Computed values

crystal; space group; system; functional; remark; result
zincite (ZnO); -; N-Na pair (NO–NaZn), charge -1, spin 1/2, about C3v symmetry, nucleus: Zn with 4 O at 1.97 to 2.00 Å, 2.89 Å from the atom with the most spin; r2SCAN on HSE06 geometries; -; "⁶⁷Zn quadrupolar coupling constant CQ 5.92 MHz; spin density integrated over the atom's Voronoi cell 0.004 electrons"
wurtzite GaN; No. 186; Ca-Zn pair (CaGa–ZnGa), charge -1, spin 1/2, about Cs symmetry, nucleus: Zn with 4 N at 2.00 to 2.03 Å, part of the defect, 2.03 Å from the atom with the most spin; r2SCAN on HSE06 geometries; -; "⁶⁷Zn quadrupolar coupling constant CQ 13.6 MHz; spin density integrated over the atom's Voronoi cell 0.022 electrons"
wurtzite AlN; P63mc; Li on Al's site next to Zn on Al's site, charge 0, spin 3/2, about Cs symmetry, nucleus: Zn with 4 N at 1.98 to 2.04 Å, part of the defect, 3.78 Å from the atom with the most spin; DD-PBE0 on HSE06 geometries; -; "⁶⁷Zn quadrupolar coupling constant CQ 23.4 MHz; spin density integrated over the atom's Voronoi cell 0.040 electrons"
rutile SnO2; -; Zn replacing Sn (ZnSn), charge +2, spin 2, about C2v symmetry, nucleus: Zn with 4 O at 1.93 to 2.08 Å, part of the defect, 2.33 Å from the atom with the most spin; HSE06; a lower, rearranged state exists; "⁶⁷Zn quadrupolar coupling constant CQ -26.5 MHz; asymmetry parameter of the electric-field-gradient (EFG) tensor 0.16; spin density integrated over the atom's Voronoi cell 0.006 electrons; l = 0 projected spin population in the atom's PAW sphere -0.009 electrons; spin-up minus spin-down p occupation in the atom's PAW sphere -0.011 electrons; d contribution to the site's PAW-sphere spin magnetisation 0.025 electrons"